Computed values

Within PBEsol, $\mathrm{Au_{Cu}}$ in hexagonal Cu$_{2}$YZn$_{3}$ (#191) (1 of 12 replaced) is found to have a ΔE$_{sub}$ of -0.5 eV.